{"compound": "amorphous InGaZnO4 of low density (4.75 g/cm³)", "system": "Ga atom (bonded to 4 O; 3.79 Å from the defect) at interstitial H (charge -1; as a hydroxyl; nearest metals Ga at 2.6 Å, In at 2.9 Å, In at 3.0 Å, Ga at 3.8 Å and Zn at 3.8 Å)", "method": "r2SCAN meta-GGA", "remark": "such values missed their lab check; a learned potential made the glass; metals trap two of the electrons, and in HSE06 such forms are almost never as stable as charge +1", "quadrupole coupling C_Q of ⁷¹Ga [MHz]": 20.5, "field-gradient asymmetry η": 0.33}
{"compound": "amorphous-phase Si4O5N2", "system": "one CO2 molecule", "method": "r2SCAN on r2SCAN+rVV10 geometries", "remark": "not checked against measurements; a learned potential made the glass; for the intact gas, which may also react with the glass", "barrier to permeation (highest point of the easiest path through the glass, relative to the free gas, median over 5 cells) [eV]": 1.81, "barrier to diffusion (highest point of the easiest path through the glass, relative to the lowest site, median over 5 cells) [eV]": 1.99}
{"compound": "vacant O site in amorphous In–Ga–Zn oxide (In:Ga:Zn = 3:1:2)", "system": "168-atom sample no. 7, Fermi level at the conduction band minimum, against ½O2", "method": "r2SCAN meta-GGA", "remark": "a learned potential made the glass; not checked against measurements", "lowest formation energy plus long-range migration barrier (charge +2) [eV]": 2.97}
{"compound": "HfF4(100) with one added HfF4 unit", "system": "reaction Hf* + 4 F* + NH3(g) → HfF4(NH3)(g) at the added Hf atom (originally bonded to 6 F), 1.52 nm² cell", "method": "RPBE//r2SCAN+rVV10", "remark": "not checked against measurements", "overall reaction energy per atom removed [eV]": -0.86}
{"compound": "single interstitial Cu atom in a-SrTiO3", "system": "charge +1, mean over cells", "method": "r2SCAN meta-GGA", "remark": "a learned potential made the glass", "Bader charge of Cu (at the transition state of migration) [e]": 0.66, "net spin moment (at the transition state of migration) [μB]": 0, "distance from Cu to its nearest atom (at the transition state of migration) [Å]": 1.90, "strain energy of the glass (at the transition state of migration) [eV]": 1.50}
{"compound": "clean Si0.5Ge0.5(001)-2×1", "system": "reaction GeH4(g) → GeH3* + H* (dissociative adsorption) at the two atoms of one dimer (bare Si and bare Si), 2.46 nm² cell", "method": "r2SCAN+rVV10", "remark": "not checked against measurements; one random arrangement of the alloy", "adsorption energy before reaction (negative if bound) [eV]": -0.39, "reaction energy (from the separated reactants to the product) [eV]": -2.34}
{"compound": "bare Cu(111) slab", "system": "C atom (bonded to 3 H and S) of intact adsorbed MeSH, coverage 1.14 per nm²", "method": "RPBE ΔSCF on r2SCAN+rVV10 geometries", "remark": "not checked against measurements", "core-level C 1s binding-energy shift (relative to C bonded to 3 H and S in gaseous MeSH, after adding the adsorbate-free surface's work function) [eV]": -1.60}
{"compound": "cleavage of adsorbed SiCl3OCH(CH2N(CH3)2)(CH3) into surface-bound 1-dimethylamino-2-propoxide and SiCl3 on the silicon-terminated (111) face of NiSi2", "system": "dmap: 1-dimethylamino-2-propoxide", "method": "harmonic transition-state theory on r2SCAN+rVV10//rev-vdW-DF2", "remark": "the same calculation in rev-vdW-DF2 missed its lab check on barriers; a lower path, on which other bonds change too, may exist; only an estimate, as no saddle converged", "log10 of the forward rate constant in s⁻¹ (200 °C)": -6.1, "log10 of the forward rate constant in s⁻¹ (300 °C)": -2.8, "log10 of the forward rate constant in s⁻¹ (400 °C)": -0.6, "log10 of the backward rate constant in s⁻¹ (300 °C, per site at unit coverages)": -10.0, "log10 of the reaction probability per collision from the gas (300 °C)": -11.1}
{"compound": "atomic Zn adsorbed on Co(0001)", "method": "detailed balance with unit sticking on rev-vdW-DF2", "remark": "this method missed its lab check on binding energies", "log10 of the desorption rate constant in s⁻¹ (200 °C)": -0.8, "log10 of the desorption rate constant in s⁻¹ (300 °C)": 1.7, "log10 of the desorption rate constant in s⁻¹ (400 °C)": 3.4}
{"compound": "isolated neutral Tc–Hg diatomic system", "system": "lowest electronic state found, spin-unrestricted", "method": "scalar-relativistic r2SCAN", "expectation value of S² (1.5 Å apart)": 3.76, "expectation value of S² (1.6 Å apart)": 3.87, "expectation value of S² (1.8 Å apart)": 3.90, "expectation value of S² (2 Å apart)": 8.82, "expectation value of S² (2.2 Å apart)": 8.81, "expectation value of S² (2.4 Å apart)": 8.81}
{"compound": "chlorinated rutile TiO2(110) surface with 2.6 terminal and 2.6 bridging Cl atoms per nm²", "system": "etch step *TiCl2 + *O + HF(g) + H2O(g) → *TiCl2-F + *O-H + H2O(g) (HF splitting its H-F bond over TiCl2 and O, with H2O as the proton's relay), at a site where one Ti atom starts bonded to O at 1.83, O at 1.84, O at 1.96, O at 2.01, Cl at 2.47, Cl at 2.50 Å, 1.15 nm² cell", "method": "ωB97M-V//r2SCAN+rVV10", "remark": "not checked against measurements; a barrierless path may exist; a higher saddle may lie on the way; includes the strain of a crowded layer; sensitive to the slab's thickness; the barrier may be largely the molecule's release from another site; the saddle covers only a later part of the step", "activation barrier (from the adsorbed state) [eV]": 1.16, "transition-state energy (relative to the separated reactants) [eV]": -1.05}
{"compound": "amorphous SiO2 with 4.1 OH per nm²", "system": "reaction [C4H10O3P]* + Mo(CO)6 → [C4H10O3P]Mo(CO)5* + CO at a full inhibitor layer of butylphosphonic acid (bound by BuPO3H2 + OH* → PC4H10O3* + H2O; 3.4 per nm²), less one molecule per cell,, 1.45 nm² cell, gas at 10 Pa", "method": "transition-state theory on ωB97M-V//r2SCAN+rVV10", "remark": "not checked against measurements; an unconfirmed saddle; one patch of a glass that a learned potential made; the separated products may be too high; the slab has a lower form; with estimated vibrations", "log10 of the net rate per site in s⁻¹, ignoring competing reactions (150 °C)": -5.8, "log10 of the net rate per site in s⁻¹, ignoring competing reactions (250 °C)": -4.7, "log10 of the net rate per site in s⁻¹, ignoring competing reactions (350 °C)": -3.9}
{"compound": "CO2* dissociation to CO* + O* on C/Mo(110) with 5.3 C atoms/nm²", "system": "1.12 nm² cell", "method": "rev-vdW-DF2", "remark": "this method missed its lab check on clean surfaces' barriers; the surface itself rearranges; the layer has a lower arrangement that the search missed", "activation barrier from the adsorbed reactant [eV]": 0.54}
{"compound": "(2×1)-reconstructed Si(100) carrying one F on every dimer atom", "system": "etch step (*Si)2(*SiF)Si• + PF5(g) → (*Si)2(*SiF)SiF + PF4(g) (the dangling bond taking F from PF5), 1.18 nm² cell", "method": "r2SCAN+rVV10", "remark": "not checked against measurements", "reaction energy (from the separated reactants to the separated products) [eV]": -0.12}
{"compound": "hydrogenated amorphous silicon, with 10% H (modelled as H12Si108)", "system": "one N2 molecule, at one cell's lowest site, centred 2.35 Å from the nearest atom of the undisturbed glass, closest contact N to H 2.35 Å", "method": "r2SCAN+rVV10", "remark": "not checked against measurements; a learned potential made the glass; for the intact gas, which may also react with the glass", "solution energy (from the free gas, negative if bound) [eV]": 0.05, "zero-point correction to the solution energy [eV]": 0.03}
{"compound": "rutile SnO2", "space_group": "P42/mnm", "system": "In on Sn's site, in its lowest form at each charge", "method": "HSEsol", "remark": "the supercell may bias an open shell's anisotropy; not checked against measurements", "slope of the formation energy with tensile biaxial strain in the (001) plane (charge 0) [meV/%]": -83, "slope of the formation energy with tensile strain under uniaxial stress along [100] (charge 0) [meV/%]": -16}